Computed values

Compound, Space group, Functional, Remark, Result
In2P2O7, P21/c, DFT (r2SCAN), -, energy above the hull (EAH) 40 meV per atom; cohesive energy 4.99 eV per atom; calculated density 4.15 g/cm³
triclinic AuF6Ir, "P-1, #2", DFT (r2SCAN), -, elastic constant C24 4.6 GPa; elastic constant C25 -3.9 GPa; elastic constant C26 -4.0 GPa; elastic constant C34 -6.3 GPa; elastic constant C35 9.0 GPa; elastic constant C36 -1.3 GPa
trigonal Ba3O8Ti2V, "P-3m1, #164", r2SCAN+U, -, largest sphere-integrated spin magnetic moment 2.18 μ_B
cubic ordered In0.75Ga0.25, "Fm-3m, #225", DFT (r2SCAN), -, unscreened Drude ħω_p 9.83 eV; lowest plasmon energy ħω_pl 11.45 eV; localised surface plasmon Q factor (−ε_1/ε_2) for 633 nm light 3.7; total solar absorptance of an opaque surface 8 %; T_vis of a 10 nm film 13 %; absorptive part ε_2 of the interband dielectric function averaged from 800 to 2500 nm 55
monoclinic Co2Sc4Sn5, "P2/m, #10", DFT (r2SCAN), -, elastic constant C11 142 GPa; elastic constant C12 40.8 GPa; elastic constant C13 50.1 GPa; elastic constant C22 125 GPa; elastic constant C23 52.0 GPa; elastic constant C33 151 GPa
Ac2CuSnO6, C2/m, hybrid DFT (HSE06), -, theoretical band gap 3.60 eV
Y2MgRh3, P-3m1, DFT (r2SCAN), "metallic, and in good metals electrons carry most of the heat", Pugh's ductility index (B/G) 2.47; longitudinal speed of sound 4.83 km/s; shear sound velocity 2.48 km/s; average acoustic velocity 2.78 km/s; Debye temperature 314 K; minimum lattice thermal conductivity 0.79 W/m-K
C17H19NO2, P21, r2SCAN+rVV10, -, ΔE_f -0.16 eV per atom